DFT results

Compound	System	Functional	Remark	C-13 Fermi contact hyperfine constant A_iso of the most spin-polarized atom, charge state 0 [MHz]
a C vacancy with N in place of Si beside it near the interface of SiO2 on the polar faces of 4H-SiC	3.8 Å into the 4H-SiC from interface 1, the Si face, (0001), of 4H-SiC against SiO2	HSE06	one site in one model; the defect moves or rebonds away from this site; a broken-symmetry spin state; this method missed its lab check	70.8